First-principles data

B2 RuAl (110) (No. 221), slab thickness = 6.4 Å by PBEsol → near-Fermi-level density of states (DOS, window half-width ≈ 0.2 eV) 0.987 states/eV per atom
Nb-Rh compound NbRh (No. 123) by r2SCAN → near-Fermi-level density of states (DOS, window half-width ≈ 0.2 eV) 0.787 states/eV per atom, average Fermi velocity 6.302 10⁵ m/s
Heusler VMn2Al (110) (No. 225), slab thickness = 6.2 Å by PBE (remark: doubtful) → near-Fermi-level density of states (DOS, window half-width ≈ 0.2 eV) 0.934 states/eV per atom, degree of spin polarisation around EF -23.07 %, maximum spin magnetic moment on a single atom 2.666 μB
Cr-Co-Cu compound CrCoCu (No. 44), (010) slab, slab thickness = 8.7 Å by PBEsol (remark: doubtful) → near-Fermi-level density of states (DOS, window half-width ≈ 0.2 eV) 1.466 states/eV per atom
titanium carbide (TiC), film with its surfaces parallel to the (001) planes, around 11 Å in thickness by vdW-DF2 → near-Fermi-level density of states (DOS, window half-width ≈ 0.2 eV) 0.162 states/eV per atom
nickel silicide (NiSi) (No. 59) by r2SCAN → near-Fermi-level density of states (DOS, window half-width ≈ 0.2 eV) 0.255 states/eV per atom, average Fermi velocity 6.174 10⁵ m/s
calcium nitride (Ca2N) (No. 166), (11-20) slab, slab thickness = 5.3 Å by LDA → near-Fermi-level density of states (DOS, window half-width ≈ 0.2 eV) 0.629 states/eV per atom
titanium oxide (Ti3O2) (No. 167) by r2SCAN (remark: doubtful) → near-Fermi-level density of states (DOS, window half-width ≈ 0.2 eV) 0.281 states/eV per atom
tantalum boride (Ta3B2), film with its surfaces parallel to the (100) planes, approx. thickness 9 Å, Nb instead of the outermost Ta by PBEsol → near-Fermi-level density of states (DOS, window half-width ≈ 0.2 eV) 0.565 states/eV per atom
Mo2CSi (100) (No. 31), slab thickness = 7.5 Å by r2SCAN → near-Fermi-level density of states (DOS, window half-width ≈ 0.2 eV) 0.692 states/eV per atom
Ti-V-Mn-Fe compound TiVMnFe (No. 99), (110) slab, slab thickness = 8.1 Å by PBEsol (remark: doubtful) → near-Fermi-level density of states (DOS, window half-width ≈ 0.2 eV) 1.035 states/eV per atom
Zr-Al compound Zr3Al (No. 194) by AM05 → near-Fermi-level density of states (DOS, window half-width ≈ 0.2 eV) 0.806 states/eV per atom